First-principles data

Ag2SnF7 in C2/c by r2SCAN and HSE06 → highest polar longitudinal frequency 582 cm-1
Ba3In2P4 in #58 by r2SCAN+rVV10 → rms displacement along one axis at 298 K (Ba) 0.110 Å, rms displacement along one axis at 298 K (In) 0.097 Å, rms displacement along one axis at 298 K (P) 0.100 Å
Sr2InTaO6 in #12, electrons in the conduction band by HSE06 + SOC → highest power factor over relaxation time (with a coefficient of at least 100 microvolt per K, 300 K) 3.1 ×10¹⁰ W/(m K² s), highest power factor over relaxation time (with a coefficient of at least 100 microvolt per K, 600 K) 10 ×10¹⁰ W/(m K² s)
CaC2O4 in Pmna, electrons by HSE06 + SOC → Seebeck coefficient at 900 K (doping 1e+18 per cm³) -790 μV/K, Seebeck coefficient at 900 K (doping 1e+19 per cm³) -592 μV/K, Seebeck coefficient at 900 K (doping 1e+20 per cm³) -393 μV/K, Seebeck coefficient at 900 K (doping 1e+21 per cm³) -189 μV/K
Mg2Al2Te2Se3 in #164, electrons in the conduction band by HSE06 + SOC → Seebeck coefficient at 300 K (doping 1e+18 per cm³) -494 μV/K, Seebeck coefficient at 300 K (doping 1e+19 per cm³) -300 μV/K, Seebeck coefficient at 300 K (doping 1e+20 per cm³) -138 μV/K, Seebeck coefficient at 300 K (doping 1e+21 per cm³) -36 μV/K
CaAl4Te7 in #31, at 600 kelvin by r2SCAN+rVV10 → median free path (heat carriers) 18 nm, median speed (heat carriers) 1.5 km/s, median lifetime (heat carriers) 11 ps
Li3Y(BO3)2 in #14, at 600 kelvin by r2SCAN → frequency below which heat is carried in 100 nm grains (50%) 69 cm-1, frequency below which heat is carried in 100 nm grains (90%) 202 cm-1
La2S3 in #62, at 300 kelvin by r2SCAN+rVV10 → lattice thermal conductivity (a) 2.6 W/(m K), lattice thermal conductivity (b) 3.9 W/(m K), lattice thermal conductivity (c) 2.1 W/(m K) [experiment: La2S3 (phase not stated): thermal conductivity 2.3 W/(m K) (293 K); La2S3 (γ, Th3P4-defect structure, I-43d): thermal conductivity 2.3 W/(m K)]
AgC4N3 in #46 by r2SCAN and r2SCAN+rVV10 → electronic permittivity 3.38, ionic permittivity 2.38, refractive index 1.84, birefringence 0.347, reflectance below the gap 0.087, electronic polarisability 12.5 Å³ per formula unit
Gd2SiO5 in P21/c by r2SCAN → rms displacement along one axis at 0 K (Gd) 0.031 Å, rms displacement along one axis at 0 K (Si) 0.040 Å, rms displacement along one axis at 0 K (O) 0.058 Å
Cu2NiO3 in #59 by r2SCAN+U → mean phonon frequency (Cu) 208 cm-1, mean phonon frequency (Ni) 220 cm-1, mean phonon frequency (O) 413 cm-1
Lu2CdSe4 in #227 by r2SCAN+rVV10 → highest phonon frequency 223 cm-1, highest longitudinal phonon frequency at gamma 223 cm-1, mean phonon frequency 126 cm-1, Debye temperature of the mean phonon frequency 242 K, widest phonon gap 18 cm-1, zero point energy 23.5 meV/atom
marcasite-type RuAs2 in Pnnm by r2SCAN → mean longitudinal polar phonon 35 meV
K6CdTe4 in #186 by r2SCAN+rVV10 → vibrational free energy (50 K) 15 meV/atom, vibrational free energy (100 K) 7 meV/atom, vibrational free energy (200 K) -25 meV/atom, vibrational free energy (298 K) -69 meV/atom, vibrational free energy (600 K) -249 meV/atom, vibrational free energy (1000 K) -548 meV/atom
MoSi2-type Ti2Pd in I4/mmm, at 300 K by r2SCAN (remark: metallic, and in good metals electrons carry most of the heat; the lattice part leaves out scattering by electrons, so may be too high) → electronic thermal conductivity by Wiedemann Franz at 300 K 47 W/(m K), lattice thermal conductivity (a) 10 W/(m K), lattice thermal conductivity (b) 10 W/(m K), lattice thermal conductivity (c) 8.9 W/(m K)
Ca(HF2)2 in #70 by r2SCAN → static dielectric constant 10.0
Sr2SnTe3 in #71, p-type carriers by r2SCAN + SOC (remark: The undoped crystal's own electrons and holes change the coefficient by 10 μV/K or more up to 10¹⁸ per cm³ at 900 K, and the second set's often at heavier doping and lower temperature too. Those values hang on the gap, and on giving electrons and holes the same relaxation time. r2SCAN usually makes a gap too narrow. HSE06 gives these bands a gap of 1.56 eV) → highest power factor over relaxation time (300 K) 46 ×10¹⁰ W/(m K² s), highest power factor over relaxation time (600 K) 68 ×10¹⁰ W/(m K² s), highest power factor over relaxation time (900 K) 75 ×10¹⁰ W/(m K² s)
Ba2TeSe5 in Cm, electrons by r2SCAN + SOC (remark: The undoped crystal's own electrons and holes change the coefficient by 10 μV/K or more up to 10¹⁸ per cm³ at 600 K and up to 10¹⁹ at 900 K, and the second set's often at heavier doping and lower temperature too. Those values hang on the gap, and on giving electrons and holes the same relaxation time. r2SCAN usually makes a gap too narrow. HSE06 gives these bands a gap of 0.99 eV) → highest power factor over relaxation time (with a coefficient of at least 100 microvolt per K, 300 K) 6.3 ×10¹⁰ W/(m K² s), highest power factor over relaxation time (with a coefficient of at least 100 microvolt per K, 600 K) 66 ×10¹⁰ W/(m K² s)
Ba2AuN in #166, electrons in the conduction band by r2SCAN + SOC (remark: The undoped crystal's own electrons and holes change the coefficient by 10 μV/K or more up to 10¹⁸ per cm³ at 600 K and up to 10¹⁹ at 900 K, and the second set's often at heavier doping and lower temperature too. Those values hang on the gap, and on giving electrons and holes the same relaxation time. r2SCAN usually makes a gap too narrow. HSE06 gives these bands a gap of 0.93 eV) → Seebeck coefficient at 300 K (doping 1e+18 per cm³) -429 μV/K, Seebeck coefficient at 300 K (doping 1e+19 per cm³) -237 μV/K, Seebeck coefficient at 300 K (doping 1e+20 per cm³) -86 μV/K, Seebeck coefficient at 300 K (doping 1e+21 per cm³) -29 μV/K
CdSiN2 in #33, electrons in the conduction band by r2SCAN + SOC → Seebeck coefficient at 900 K (doping 1e+18 per cm³) -497 μV/K, Seebeck coefficient at 900 K (doping 1e+19 per cm³) -302 μV/K, Seebeck coefficient at 900 K (doping 1e+20 per cm³) -129 μV/K
KHC4O4Cl2 in P1 by r2SCAN → largest longitudinal e 0.32 C/m², largest longitudinal d 12.5 pC/N, largest shear d 16.0 pC/N, size of hydrostatic d 9.1 pC/N, largest longitudinal g 209 mV m/N, largest thickness coupling k2 5.6 %
Ba4Hf3S10 in #139 by r2SCAN + SOC (remark: The undoped crystal's own electrons and holes change the coefficient by 10 μV/K or more up to 10¹⁹ per cm³ at 900 K, and the second set's often at heavier doping and lower temperature too. Those values hang on the gap, and on giving electrons and holes the same relaxation time. r2SCAN usually makes a gap too narrow. HSE06 gives these bands a gap of 1.43 eV) → undoped conductivity over relaxation time (600 K) 0.0012 ×10¹⁸ per Ω m s, undoped conductivity over relaxation time (900 K) 0.044 ×10¹⁸ per Ω m s
MgAu5Al in #123, Al 2p3/2 by HSE06 → binding energy from the Fermi level 73.12 eV
AgSbTe2 in R-3m, electrons by r2SCAN + SOC (remark: The undoped crystal's own electrons and holes change the coefficient by 10 μV/K or more up to 10²⁰ per cm³ at 300 K, up to 10²¹ at 600 K and up to 10²¹ at 900 K, and the second set's often at heavier doping and lower temperature too. Those values, of which some even have their sign reversed, hang on the overlap, and on giving electrons and holes the same relaxation time. r2SCAN can close a real gap. HSE06 gives these bands no gap) → highest power factor over relaxation time (300 K) 6.0 ×10¹⁰ W/(m K² s), highest power factor over relaxation time (600 K) 16 ×10¹⁰ W/(m K² s), highest power factor over relaxation time (900 K) 26 ×10¹⁰ W/(m K² s)